r2SCAN with HSE06 band edges + a polaron self-interaction correction predicts that a B dopant on a Si site in Si2CN4 (Aea2) (remark: such peaks were too low in GaN; this method missed its lab check on levels) has an E_em (radiative e⁻ capture, initial charge 0) of 2.41 eV.
r2SCAN with HSE06 band edges predicts that a S dopant on an O site in normal spinel MgAl2O4 (remark: such peaks were too low in GaN) has an E_em (radiative e⁻ capture, initial charge +1) of 4.20 eV.
r2SCAN with HSE06 band edges gives the Fe interstitial in wurtzite BeO (P63mc) (remark: a lower state may be missing; the guest may have taken a host atom's site; such peaks were too low in GaN) an E_em (radiative e⁻ capture, initial charge +2) of 4.19 eV.
r2SCAN with HSE06 band edges gives the Ti interstitial in cubic Sc2O3 (remark: a lower state may be missing; an unsure finite-size correction; such peaks were too low in GaN) an emission peak energy for radiative hole capture in charge state +2 of 1.88 eV.
r2SCAN with HSE06 band edges gives a Cu dopant on a Mg site in ordered Mg0.5Zn0.5O (Pmc21) (alloy with an ordered atomic arrangement) (remark: such peaks were too low in GaN; this method missed its lab check on levels) an E_em (radiative e⁻ capture, initial charge +1) of 1.89 eV.
r2SCAN with HSE06 band edges gives a Ge dopant on a P site in ordered In0.5Al0.5P (P-4m2) (remark: such peaks were too low in GaN; this method missed its lab check on levels) an E_em (radiative e⁻ capture, initial charge 0) of 1.29 eV.
r2SCAN+rVV10 with HSE06 band edges predicts that a P dopant on a Se site in ordered Mg0.5Zn0.5Se (P-4m2) (alloy with an ordered atomic arrangement) (remark: such peaks were too low in GaN; this method missed its lab check on levels) has an E_em (radiative e⁻ capture, initial charge 0) of 1.49 eV.
r2SCAN with HSE06 band edges predicts that a Pt dopant on a Hf site in hafnon (HfSiO4) (remark: such peaks were too low in GaN) has an emission peak energy for radiative hole capture in charge state -2 of 2.94 eV.
r2SCAN with HSE06 band edges predicts that the Ti interstitial in C-type La2O3 (remark: a lower state may be missing; an unsure finite-size correction; such peaks were too low in GaN) has an emission peak energy for radiative hole capture in charge state +3 of 1.98 eV.
r2SCAN with HSE06 band edges gives a Ce dopant on a Pb site in tetragonal PbTiO3 (remark: such peaks were too low in GaN; not checked against measurements) an E_em (radiative e⁻ capture, initial charge +2) of 1.18 eV.
r2SCAN+rVV10 with HSE06 band edges predicts that a Ga dopant on a Sb site in BiSbTe3 (P2/m) (alloy with an ordered atomic arrangement) (remark: an unsure finite-size correction; a lower state may be missing; such peaks were too low in GaN; this method missed its lab check on levels) has an emission peak energy for radiative hole capture in charge state -2 of 0.25 eV.
r2SCAN+rVV10 with HSE06 band edges predicts that a Re dopant on an As site in monoclinic As2Se3 (occupying 4e with 3 Se neighbours at an average 2.43 Å) (remark: a lower state may be missing; such peaks were too low in GaN) has an emission peak energy for radiative hole capture in charge state -1 of 0.90 eV.
r2SCAN with HSE06 band edges gives Nb on B's site in BN (F-43m) (remark: such peaks were too low in GaN) an emission peak energy for radiative hole capture in charge state 0 of 3.08 eV.
r2SCAN with HSE06 band edges predicts that a Fe dopant on a Pb site in ordered PbZr0.5Ti0.5O3 (R3m) (Wyckoff 3a site, 9-fold coordinated by O, mean neighbour distance 2.77 Å) (remark: a lower state may be missing; such peaks were too low in GaN; this method missed its lab check on levels) has an emission peak energy for radiative hole capture in charge state 0 of 0.80 eV.
r2SCAN with HSE06 band edges gives a W dopant on a Si site in zircon-type ZrSiO4 (remark: such peaks were too low in GaN) an emission peak energy for radiative hole capture in charge state +1 of 2.16 eV.
r2SCAN+rVV10 with HSE06 band edges predicts that an Ir dopant on a Ge site in ordered GeSe0.75S0.25 (P-1) (ordered alloy, Wyckoff position 2i with 1 S and 2 Se neighbors at an average distance of 2.53 Å) (remark: a charge may not be stable; such peaks were too low in GaN) has an E_em (radiative e⁻ capture, initial charge 0) of 0.44 eV.
r2SCAN with HSE06 band edges + a polaron self-interaction correction predicts that a Sr dopant on an In site in ordered In0.125Al0.875N (Cm) (alloy with an ordered atomic arrangement) (remark: such peaks were too low in GaN; this method missed its lab check on levels) has an E_em (radiative e⁻ capture, initial charge 0) of 2.00 eV.